Calculated properties

formula, space group, system, functional, remark, result
2H-molybdenum(IV) selenide, -, Gd replacing Mo (Gd_Mo), r2SCAN+rVV10 with HSE06 band edges, this method missed its lab check, highest stable charge 0.00 e
intermediate for Si-O bond breaking in wet etching of SiO₂ by aqueous OH⁻ (cluster model Si(OH)₃-OSi(OH)₂F), -, "3 further explicit waters, etchant at 1 mol/L, associative path; at this point: adduct", ωB97M-V/SMD//B3LYP-D4, -, Si-O Wiberg bond order (bond to the leaving group) 0.53; intrinsic atomic orbital charge on the central Si 1.87 e; intrinsic atomic orbital charge on the leaving O -1.03 e
hafnium zirconate, #7, "complex of Ga replacing Hf and H at an interstitial site (Ga_Hf–Hᵢ), polar orthorhombic phase, Hf and Zr in alternate (001) planes, charge -1, spin 1/2, about C1 symmetry, nucleus: Hf with 7 O at 2.05 to 2.25 Å, 3.39 Å from the atom with the most spin", HSE06, this charge is never the stable one, net spin on the atom (in its Voronoi cell) 0.003 electrons; net d spin on the atom (in its PAW sphere) 0.003 electrons
h-boron nitride, #194, "complex of C replacing B and a vacancy on the B sublattice (C_B–V_B), q=-2, site symmetry C1, expt. lattice", PBEsol, -, bond length C-N (the shortest at the defect) 1.284 Å
YAG (Y3Al5O12), Ia-3d, Na on Y's site, DD-RSH-CAM, -, "distance from the Na atom to its nearest neighbour, O (charge +1) 2.32 Å; displacement of the Na atom from the lattice site (charge +1) 0.18 Å"
amorphous In-Ga oxide (In:Ga = 1:5), -, "O atom (bonded to 1 In and 2 Ga; 2.88 Å from the defect) at interstitial H (charge +1; as a hydroxyl; nearest metals Ga at 2.3 Å, Ga at 2.5 Å, In at 2.5 Å, Ga at 2.6 Å and Ga at 3.0 Å)", HSE06 on r2SCAN geometries, such values missed their lab check; a learned potential made the glass, quadrupole coupling C_Q of ¹⁷O 4.18 MHz
hexagonal La2O3, P-3m1, "Cu on La's site, net spin 1 μB at charge -1 and 0 μB at charge -2", r²SCAN, "it has rearranged away from the named sites; one vibration describes it poorly; the host also self-traps holes; from an extrapolated curve; such barriers missed their lab check, and real ones can be far lower", classical capture barrier from the configuration-coordinate curves (hole capture at charge -2) 0.08 eV
cubic yttrium(III) oxide, #206, "complex of Hf replacing Y and N replacing O (Hf_Y–N_O), charge +1, spin 1/2, on the Y site with 6 O at a mean 2.28 Å, about C1 symmetry, nucleus: Y with 5 O at 2.21 to 2.31 Å and 1 N at 2.50 Å, 2.5 Å from the atom with the most spin", DD-PBE0 on HSE06 geometries, the isotropic part lacks core polarization, isotropic ⁸⁹Y hyperfine coupling a -17.4 MHz; axial ⁸⁹Y hyperfine coupling b (A∥ = a + 2b) -5.73 MHz
Pca21-phase Hf₀.₅Zr₀.₅O₂ doped with 6.25% Gd and 3.12% Ti (cation-site basis) and containing 1.56% compensating O vacancies (O-site basis), -, "0 GPa, Zr₁₅Hf₁₄Gd₂TiO₆₃ quasirandom supercell, single configuration, single domain, 1-axis on the long axis, 3-axis on the polarization vector as defined from cubic fluorite", LDA, not checked against measurements; functionals disagree widely, "piezoelectric constant d33,f of a clamped film (along c) -3.26 pm/V"
bare NiAl(110), -, "surface Al atom (bonded to 6 Ni and 3 Al, and to Cl of the adsorbate; 0.1 Å above the adsorbate-free surface's top heavy atom) beside intact adsorbed WOCl4, coverage 1.08 per nm²", r2SCAN ΔSCF on r2SCAN+rVV10 geometries, "its lab check passed, but had no case like this; partly dissociated, with a bond stretched by over 18%; its calibration, in a metal, may not carry over", "core-level Al 2p3/2 binding energy (from the Fermi level, calibrated to one measured line) 72.89 eV"
In solute at the Σ13 (431)/[1̄11] symmetrical tilt grain boundary of fcc Cu, -, one solute per 0.98 nm² of boundary area, PBEsol, only its sign in r2SCAN was checked against measurements, Rice-Wang change in the work of separation per solute atom (negative if embrittling) (solute left where the cleavage finds it) -0.27 eV
interstitial O near the interface of amorphous HfO2 on amorphous InGaZnO4, -, "0.8 Å into the amorphous InGaZnO4 from interface 2, bonded to 1 Hf + 1 In + 1 O at charge +1, bonded to 1 Ga + 2 Hf at charge -2", HISS, one site in one model; includes a wider rearrangement of the stack; the defect moves or rebonds away from this site; not converged with the cell's size; its depth differs with its charge; the same calculation in HSE06 missed its lab check, effective correlation energy U (charge -1) -1.89 eV
Ni(CH2CHCH2)2 adsorbed on Ni-terminated δ-Ni2Si(100) (axes b < a < c) precovered with 8.6 SiCl per nm², -, 1.05 nm² cell, rev-vdW-DF2, the layer has a lower arrangement that the search missed, longest Ni-C bond length within the adsorbate 2.02 Å; C-C bond length within the adsorbate 1.41 Å
wurtzite gallium mononitride, -, "Pb replacing Ga (Pb_Ga), q = -1, defect density 1×10²⁰ cm⁻³, without phonon-carrier scattering", PBEsol (partly with r2SCAN force constants) + T-matrix and Boltzmann transport, the same calculation in r2SCAN missed its lab check on dopants that give free carriers; the defect's scattering is probably a little low, mean phonon-defect scattering rate (1 THz) 0.73 ns⁻¹; mean phonon-defect scattering rate (1.5 THz) 13 ns⁻¹; mean phonon-defect scattering rate (2 THz) 430 ns⁻¹; mean phonon-defect scattering rate (3 THz) 48 ns⁻¹; mean phonon-defect scattering rate (4 THz) 63 ns⁻¹; mean phonon-defect scattering rate (6 THz) 73 ns⁻¹
"α-cristobalite SiO₂(101) with OSi(CH3)3 and OH surface densities of 2.4 and 2.4 nm⁻², respectively", -, "band of the O-H stretch of OH bonded to Si (one mode per cell) at the reacting site before the step O-H* + SiMe3(NMe2) → O-SiMe3* + HNMe2, cell area 1.6 nm²", PBEsol, such values missed their lab check in r2SCAN+rVV10; one of several forms of this termination, harmonic wavenumber 3697 cm-1
0.25 ML O(fcc)/Ir(111)-(2×2), -, "C atom (bonded to 3 H and C; one of 2 alike) of intact adsorbed SiH3(NEt2), surface concentration Γ = 0.98 nm⁻²", PBEsol ΔSCF on r2SCAN+rVV10 geometries, "its lab check passed, but had no case like this; at best metastable, as a reacted form is lower", "core-level C 1s binding energy (from the Fermi level, calibrated to one measured line) 284.13 eV"
"Si(SiH₃)₃-H + H₂O₂ reaction (aqueous Si-H oxidation, cluster model of Si)", -, "1 further explicit water, etchant at 1 mol/L, an alternative to the lowest path found, one-step oxidation", ωB97M-V/SMD//B3LYP-D4, "this method missed its lab check; a closed shell was kept, though an open one is lower; probably too high, as this functional overestimates saddles with a long O-O bond", Gibbs energy barrier at 25 °C (largest rise from the reactants or any minimum reached first) 184.5 kJ/mol
cleavage of the Ta–O bond by H₃PO₄ in water for the TaO(OH)₂-OTaO(OH)₂ cluster model of Ta₂O₅, -, "4 additional explicit water molecules, 1 M etchant, pathway in which the metal first binds the incoming group", r2SCAN-D4/SMD//B3LYP-D4, "this method missed its lab check; includes the metal's uptake of water; the metal may hold too few waters; forms with a further bridge, which can be much lower, were left out", "Gibbs energy of the third intermediate relative to the separated reactants (with the bond whole and a new group other than water on the metal, 25 °C) -101.1 kJ/mol; Gibbs energy of the fourth transition state relative to the separated reactants (Ta-O breaks, 25 °C) -61.3 kJ/mol; Gibbs energy of the product complex relative to the separated reactants (25 °C) -91.0 kJ/mol"
decomposition of adsorbed Hf(NH₃)I to adsorbed HfI and adsorbed NH₃ on Hf/N-terminated HfN(100), -, -, harmonic transition-state theory on rev-vdW-DF2, this method missed its lab check on barriers; the saddle is mainly another motion than the bond's breaking, "log10 of the forward rate constant in s⁻¹ (200 °C) 5.1; log10 of the forward rate constant in s⁻¹ (300 °C) 6.3; log10 of the forward rate constant in s⁻¹ (400 °C) 7.1; log10 of the backward rate constant in s⁻¹ (300 °C, per site at unit coverages) 7.5"
gaseous CHF=CH, -, name: 2-fluorovinyl radical, binary-encounter-Bethe (BEB) theory on G0W0 levels//ωB97X-D3(BJ), not checked against measurements, total electron-impact ionization cross section at 100 eV 5.55 Å²; total electron-impact ionization cross section at 200 eV 4.69 Å²; total electron-impact ionization cross section at 500 eV 2.90 Å²; total electron-impact ionization cross section at 1000 eV 1.79 Å²
"barium and tungsten co-doped o-Hf₀.₅Zr₀.₅O₂ (Pbcn), dopant contents 3.12% Ba and 3.12% W of cation sites", -, "fully relaxed, single Hf₁₅Zr₁₅BaWO₆₄ SQS", r2SCAN+rVV10, not checked against measurements, shortest edge of the pseudocubic cell 4.999 Å; middle edge of the pseudocubic cell 5.186 Å; longest edge of the pseudocubic cell 5.630 Å
tungsten silicide, #139, Sb replacing W (Sb_W), r²SCAN, -, Bader charge of Sb 0.20 e; magnetic moment of Sb 0 μB; relaxation volume 14.5 Å³; shortest Sb-Si distance 2.74 Å; shortest Sb-W distance 3.18 Å
rhodium aluminide, #221, Bi replacing Rh (Bi_Rh), PBEsol on r2SCAN geometries, not checked against measurements; may not be converged with the cell's size, solution energy (against bulk Bi and bulk Rh) 6.24 eV
polar orthorhombic (Pca21) Hf₀.₅Zr₀.₅O₂ with Lu on 6.25% of the cation sites and compensating vacancies on 1.56% of the O sites, -, "Hf₁₅Zr₁₅Lu₂O₆₃ SQS supercell, one configuration, matched to the polar phase's (001) plane at 0% biaxial strain, own lowest-energy orientation", r2SCAN+rVV10, -, effective coordination number of Lu 6.3; mean bond length of Lu 2.217 Å; effective coordination number of Hf 6.7; mean bond length of Hf 2.131 Å; effective coordination number of Zr 6.6; mean bond length of Zr 2.142 Å
non-crystalline Ga-Zn oxide of metal composition Ga:Zn = 1:2, -, "Zn atom (neighbours O at 1.95, 1.95 and 2.05 Å; H at 1.75 Å; nearest metal Zn at 2.86 Å; 1.75 Å from the defect) at interstitial H (charge -1; as H on metal; nearest metals Zn at 1.7 Å, Zn at 1.8 Å, Zn at 1.9 Å, Zn at 2.6 Å and Zn at 3.3 Å)", r²SCAN, such values missed their lab check; a learned potential made the glass; usually not the lowest form at this charge, quadrupole coupling C_Q of ⁶⁷Zn -21.5 MHz; field-gradient asymmetry η 0.11
m-hafnium dioxide, -, "complex of Ba replacing Hf and a vacancy on the O sublattice (Ba_Hf–V_O), O site with 3 Hf ligands, mean bond length 2.08 Å, net spin moment 0 μB when the charge is +2 and 1 μB when it is +1", DD-r2SCAN, one charge is never the lowest (negative U); the host also self-traps holes; such values missed their lab check, vertical photoionization energy (hole release from charge +2) 6.00 eV
entrance-channel complex of the gas-phase PtF₆ + Al(CH₃)₂Cl → PtClF₅ + Al(CH₃)₂F exchange reaction, -, triplet state, r2SCAN-D4//ωB97X-D3(BJ), not checked against measurements; strong spin-orbit coupling is left out, enthalpy at 298 K relative to the separated reactants -295.7 kJ/mol
Al₇BN₈, #8, "Co at an interstitial site (Coᵢ), alloy with ordered site occupancies", r²SCAN, a lower state may be missing, "unpaired electrons (charge +3) 0.0; unpaired electrons (charge +1) 2; unpaired electrons (charge 0) 1; unpaired electrons (charge -1) 0.0; local moment on the Co atom (charge +1, in its PAW sphere) 1.76 μB; local moment on the Co atom (charge 0, in its PAW sphere) 1.02 μB"
InMe3 adsorbed on bare monoclinic ZrO2(001), -, molecularly adsorbed at 0.93 per nm², RPBE-D3//r2SCAN+rVV10, "not checked against measurements; the surface is metastable, as it has a lower form", adsorption energy (negative if bound) -1.05 eV
clean (2×2)-reconstructed InN(0001) with indium adatoms, -, "reaction GeH4(g) → GeH3* + H* (dissociative adsorption; GeH3 goes to the In rest atom and H to the In adatom) at an adatom and the nearest rest atom (bare In and bare In), 1.30 nm² surface cell", HSE06-D3(BJ)//r2SCAN+rVV10, not checked against measurements; its electronic state is in doubt; the path was followed in a higher electronic state; the surface has already gained unpaired spins, adsorption energy before reaction (negative if bound) -0.56 eV
"heavily magnesium-doped BAs (F-43m, 1.1×10²¹ dopant atoms/cm³ on 3.12% of the boron sites)", -, "regularly spaced neutral dopants, constrained to the pristine r2SCAN cell, no SO coupling", r²SCAN, not checked against measurements, shift on doping of the lowest level into which the valence band edge splits -0.929 eV; spectral weight of the lowest level into which the valence band edge splits 16 %; shift on doping of the second-lowest level into which the valence band edge splits 0.247 eV; spectral weight of the second-lowest level into which the valence band edge splits 81 %
W diffusion along the coincidence interface of Ru(0001) with Ti(0001), -, "heterointerface cell of 16:13 surface cells at 13.9°, Ti lattice strained to fit by 2.2% and 2.2%", PBEsol, the same calculation in r2SCAN missed its lab check; an idealized interface, energy of the substitutional W above the most stable state of W there 0.00 eV